First-principles data

PET-OMat-S (machine-learned potential) gives Fe2PdPtTe8 (iron palladium platinum telluride) (#12) ((001) biaxial strain, ε = -1%) a strain energy of 0.957 meV per atom and an average in-plane stress (σxx + σyy)/2 (tensile > 0) of -0.642 GPa. vdW-DF2 gives In5AlP5Sb (#156) (+2% [1-100] uniaxial strain, lateral dimensions fixed) a strain energy of 2.862 meV per atom and a uniaxial stress (+ tensile, − compressive) of 1.583 GPa.